Simulation summary

compound, system, functional, remark, result
an isolated pair of neutral Ne and Lu atoms, "lowest electronic state found, relative to the separate atoms", scalar-relativistic LDA, not checked against measurements, interaction energy (1.2 Å apart) 30.61 eV; interaction energy (1.3 Å apart) 19.62 eV; interaction energy (1.4 Å apart) 12.45 eV; interaction energy (1.5 Å apart) 7.849 eV; interaction energy (1.6 Å apart) 4.934 eV; interaction energy (1.8 Å apart) 1.983 eV
isolated neutral O–P diatomic system, "zero of energy at infinitely separated atoms, lowest electronic state obtained", scalar-relativistic CCSD(T), not checked against measurements, interaction energy (0.35 Å apart) 827.4 eV; interaction energy (0.4 Å apart) 585.6 eV; interaction energy (0.45 Å apart) 427.8 eV; interaction energy (0.5 Å apart) 322.1 eV; interaction energy (0.6 Å apart) 197.2 eV; interaction energy (0.7 Å apart) 123.2 eV
an isolated pair of neutral K and Lu atoms, "lowest electronic state found, relative to the separate atoms", scalar-relativistic Hartree-Fock, not checked against measurements, interaction energy (2.2 Å apart) 3.653 eV; interaction energy (2.4 Å apart) 2.150 eV; interaction energy (2.6 Å apart) 1.242 eV; interaction energy (2.8 Å apart) 0.672 eV; interaction energy (3 Å apart) 0.322 eV; interaction energy (3.25 Å apart) 0.100 eV
isolated neutral As–Au diatomic system, "zero of energy at infinitely separated atoms, lowest electronic state obtained", scalar-relativistic MP2, not checked against measurements, interaction energy (1.8 Å apart) 1.992 eV; interaction energy (2 Å apart) -1.169 eV; interaction energy (2.2 Å apart) -2.098 eV
isolated neutral O–Mg diatomic system, "zero of energy at infinitely separated atoms, lowest electronic state obtained", scalar-relativistic Hartree-Fock, not checked against measurements, interaction energy (0.7 Å apart) 90.49 eV; interaction energy (0.8 Å apart) 59.48 eV; interaction energy (0.9 Å apart) 40.96 eV; interaction energy (1 Å apart) 26.77 eV; interaction energy (1.1 Å apart) 15.84 eV; interaction energy (1.2 Å apart) 8.807 eV
isolated neutral Kr–Cd diatomic system, "zero of energy at infinitely separated atoms, lowest electronic state obtained", scalar-relativistic r2SCAN, not checked against measurements, interaction energy (0.7 Å apart) 865.1 eV; interaction energy (0.8 Å apart) 531.7 eV; interaction energy (0.9 Å apart) 326.2 eV; interaction energy (1 Å apart) 204.1 eV; interaction energy (1.1 Å apart) 131.5 eV; interaction energy (1.2 Å apart) 87.17 eV
isolated neutral Ne–In diatomic system, "zero of energy at infinitely separated atoms, lowest electronic state obtained", scalar-relativistic Hartree-Fock, not checked against measurements, interaction energy (0.5 Å apart) 976.1 eV; interaction energy (0.6 Å apart) 553.1 eV; interaction energy (0.7 Å apart) 331.8 eV; interaction energy (0.8 Å apart) 209.7 eV; interaction energy (0.9 Å apart) 137.4 eV; interaction energy (1 Å apart) 89.79 eV
isolated neutral B–Ti diatomic system, "zero of energy at infinitely separated atoms, lowest electronic state obtained", scalar-relativistic CCSD(T), "not checked against measurements; less sure, as one determinant describes the pair poorly", interaction energy (1 Å apart) 19.40 eV; interaction energy (1.6 Å apart) -0.416 eV
isolated neutral Fe–In diatomic system, "zero of energy at infinitely separated atoms, lowest electronic state obtained", scalar-relativistic PBE0, not checked against measurements, interaction energy (1.3 Å apart) 42.99 eV; interaction energy (1.4 Å apart) 27.93 eV; interaction energy (1.5 Å apart) 18.07 eV; interaction energy (1.6 Å apart) 11.61 eV; interaction energy (1.8 Å apart) 4.469 eV; interaction energy (2 Å apart) 1.024 eV
isolated neutral K–Ge diatomic system, "zero of energy at infinitely separated atoms, lowest electronic state obtained", scalar-relativistic PBE0, not checked against measurements, interaction energy (0.5 Å apart) 1155.0 eV; interaction energy (0.6 Å apart) 625.2 eV; interaction energy (0.7 Å apart) 370.0 eV; interaction energy (0.8 Å apart) 235.7 eV; interaction energy (0.9 Å apart) 156.5 eV; interaction energy (1 Å apart) 105.0 eV
isolated neutral N–Ca diatomic system, "zero of energy at infinitely separated atoms, lowest electronic state obtained", scalar-relativistic PBE0, not checked against measurements, interaction energy (0.9 Å apart) 39.15 eV; interaction energy (1 Å apart) 22.44 eV; interaction energy (1.1 Å apart) 13.02 eV; interaction energy (1.2 Å apart) 7.559 eV; interaction energy (1.3 Å apart) 4.196 eV; interaction energy (1.4 Å apart) 1.956 eV
isolated neutral V–Br diatomic system, "zero of energy at infinitely separated atoms, lowest electronic state obtained", scalar-relativistic MP2, not checked against measurements, interaction energy (1.5 Å apart) 10.89 eV; interaction energy (1.8 Å apart) 0.023 eV
isolated neutral Kr–Pb diatomic system, "zero of energy at infinitely separated atoms, lowest electronic state obtained", scalar-relativistic LDA, "not checked against measurements; lacks spin-orbit coupling, which matters here", interaction energy (3 Å apart) -0.229 eV; interaction energy (3.25 Å apart) -0.220 eV
isolated neutral Kr–Rh diatomic system, "zero of energy at infinitely separated atoms, lowest electronic state obtained", scalar-relativistic PBE0, not checked against measurements, interaction energy (0.3 Å apart) 9873.1 eV; interaction energy (0.35 Å apart) 6639.4 eV; interaction energy (0.4 Å apart) 4702.7 eV; interaction energy (0.45 Å apart) 3342.4 eV; interaction energy (0.5 Å apart) 2384.3 eV; interaction energy (0.6 Å apart) 1314.5 eV
isolated neutral Cr–Sb diatomic system, "zero of energy at infinitely separated atoms, lowest electronic state obtained", scalar-relativistic Hartree-Fock, not checked against measurements, interaction energy (2.2 Å apart) 1.410 eV; interaction energy (2.4 Å apart) 0.346 eV
isolated neutral Na–Ir diatomic system, "zero of energy at infinitely separated atoms, lowest electronic state obtained", scalar-relativistic PBE0, "not checked against measurements; lacks spin-orbit coupling, which matters here", interaction energy (1.5 Å apart) 10.02 eV; interaction energy (1.6 Å apart) 6.519 eV; interaction energy (1.8 Å apart) 2.086 eV; interaction energy (2 Å apart) -0.074 eV; interaction energy (2.2 Å apart) -1.187 eV
an isolated pair of neutral Ru atoms, "lowest electronic state found, relative to the separate atoms", scalar-relativistic r2SCAN, not checked against measurements, interaction energy (0.3 Å apart) 11343.1 eV; interaction energy (0.35 Å apart) 7795.0 eV; interaction energy (0.4 Å apart) 5392.0 eV; interaction energy (0.45 Å apart) 3806.9 eV; interaction energy (0.5 Å apart) 2780.7 eV; interaction energy (0.6 Å apart) 1582.8 eV
isolated neutral H–Sc diatomic system, "zero of energy at infinitely separated atoms, lowest electronic state obtained", scalar-relativistic CCSD(T), not checked against measurements, interaction energy (0.25 Å apart) 362.7 eV; interaction energy (0.3 Å apart) 252.5 eV; interaction energy (0.35 Å apart) 179.2 eV; interaction energy (0.4 Å apart) 129.0 eV; interaction energy (0.45 Å apart) 94.05 eV; interaction energy (0.5 Å apart) 69.51 eV
isolated neutral K–Bi diatomic system, "zero of energy at infinitely separated atoms, lowest electronic state obtained", scalar-relativistic LDA, "not checked against measurements; lacks spin-orbit coupling, which matters here", interaction energy (3 Å apart) -1.410 eV
an isolated pair of neutral Cd and Tl atoms, "lowest electronic state found, relative to the separate atoms", scalar-relativistic r2SCAN, "not checked against measurements; lacks spin-orbit coupling, which matters here", interaction energy (1.2 Å apart) 142.9 eV; interaction energy (1.3 Å apart) 93.55 eV; interaction energy (1.4 Å apart) 61.35 eV; interaction energy (1.5 Å apart) 40.43 eV; interaction energy (1.6 Å apart) 26.65 eV; interaction energy (1.8 Å apart) 11.38 eV
isolated neutral Li–Tc diatomic system, "zero of energy at infinitely separated atoms, lowest electronic state obtained", scalar-relativistic CCSD(T), not checked against measurements, interaction energy (0.1 Å apart) 8805.9 eV; interaction energy (0.125 Å apart) 6073.2 eV; interaction energy (0.15 Å apart) 4393.2 eV; interaction energy (0.2 Å apart) 2567.1 eV; interaction energy (0.25 Å apart) 1668.2 eV; interaction energy (0.3 Å apart) 1143.7 eV
isolated neutral Mg–Ta diatomic system, "zero of energy at infinitely separated atoms, lowest electronic state obtained", scalar-relativistic ωB97M-V, not checked against measurements, interaction energy (0.25 Å apart) 8335.9 eV; interaction energy (0.3 Å apart) 5295.1 eV; interaction energy (0.35 Å apart) 3520.2 eV; interaction energy (0.4 Å apart) 2441.5 eV; interaction energy (0.45 Å apart) 1744.9 eV; interaction energy (0.5 Å apart) 1268.0 eV
isolated neutral Li–Os diatomic system, "zero of energy at infinitely separated atoms, lowest electronic state obtained", scalar-relativistic ωB97M-V, not checked against measurements, interaction energy (0.125 Å apart) 9475.8 eV; interaction energy (0.15 Å apart) 6741.1 eV; interaction energy (0.2 Å apart) 3719.2 eV; interaction energy (0.25 Å apart) 2261.3 eV; interaction energy (0.3 Å apart) 1479.7 eV; interaction energy (0.35 Å apart) 1012.4 eV
isolated neutral Na–Cs diatomic system, "zero of energy at infinitely separated atoms, lowest electronic state obtained", scalar-relativistic MP2, not checked against measurements, interaction energy (3.25 Å apart) -0.271 eV
isolated neutral Mn–Kr diatomic system, "zero of energy at infinitely separated atoms, lowest electronic state obtained", scalar-relativistic MP2, not checked against measurements, interaction energy (1.4 Å apart) 23.05 eV; interaction energy (1.6 Å apart) 11.54 eV; interaction energy (1.8 Å apart) 6.058 eV; interaction energy (2 Å apart) 3.316 eV; interaction energy (2.2 Å apart) 1.899 eV; interaction energy (2.4 Å apart) 1.139 eV
an isolated pair of neutral Si and Ag atoms, "lowest electronic state found, relative to the separate atoms", scalar-relativistic ωB97M-V, not checked against measurements, interaction energy (0.2 Å apart) 11686.7 eV; interaction energy (0.25 Å apart) 7176.8 eV; interaction energy (0.3 Å apart) 4747.0 eV; interaction energy (0.35 Å apart) 3308.9 eV; interaction energy (0.4 Å apart) 2338.1 eV; interaction energy (0.45 Å apart) 1673.8 eV
an isolated pair of neutral Al and Bi atoms, "lowest electronic state found, relative to the separate atoms", scalar-relativistic PBE0, not checked against measurements, interaction energy (0.25 Å apart) 10110.0 eV; interaction energy (0.3 Å apart) 6509.0 eV; interaction energy (0.35 Å apart) 4407.2 eV; interaction energy (0.4 Å apart) 3088.5 eV; interaction energy (0.45 Å apart) 2210.9 eV; interaction energy (0.5 Å apart) 1614.0 eV
isolated neutral He–S diatomic system, "zero of energy at infinitely separated atoms, lowest electronic state obtained", scalar-relativistic LDA, not checked against measurements, interaction energy (0.05 Å apart) 6613.5 eV; interaction energy (0.07 Å apart) 4237.9 eV; interaction energy (0.1 Å apart) 2535.4 eV; interaction energy (0.125 Å apart) 1786.8 eV; interaction energy (0.15 Å apart) 1320.1 eV; interaction energy (0.2 Å apart) 799.2 eV
an isolated pair of neutral N and Xe atoms, "lowest electronic state found, relative to the separate atoms", scalar-relativistic MP2, not checked against measurements, interaction energy (0.2 Å apart) 7028.5 eV; interaction energy (0.25 Å apart) 4342.1 eV; interaction energy (0.3 Å apart) 2863.5 eV; interaction energy (0.35 Å apart) 1998.4 eV; interaction energy (0.4 Å apart) 1447.3 eV; interaction energy (0.45 Å apart) 1064.9 eV
isolated neutral Rb–Te diatomic system, "zero of energy at infinitely separated atoms, lowest electronic state obtained", scalar-relativistic ωB97M-V, not checked against measurements, interaction energy (0.7 Å apart) 976.6 eV; interaction energy (0.8 Å apart) 593.8 eV; interaction energy (0.9 Å apart) 373.6 eV; interaction energy (1 Å apart) 245.5 eV; interaction energy (1.1 Å apart) 166.9 eV; interaction energy (1.2 Å apart) 115.6 eV
isolated neutral He–Li diatomic system, "zero of energy at infinitely separated atoms, lowest electronic state obtained", scalar-relativistic LDA, not checked against measurements, interaction energy (2 Å apart) 0.179 eV; interaction energy (2.2 Å apart) 0.135 eV; interaction energy (2.4 Å apart) 0.098 eV; interaction energy (2.6 Å apart) 0.068 eV; interaction energy (2.8 Å apart) 0.044 eV; interaction energy (3 Å apart) 0.027 eV
isolated neutral Y–Nb diatomic system, "zero of energy at infinitely separated atoms, lowest electronic state obtained", scalar-relativistic ωB97M-V, not checked against measurements, interaction energy (0.8 Å apart) 492.4 eV; interaction energy (0.9 Å apart) 310.8 eV; interaction energy (1 Å apart) 197.6 eV; interaction energy (1.1 Å apart) 125.3 eV; interaction energy (1.2 Å apart) 79.97 eV; interaction energy (1.3 Å apart) 50.45 eV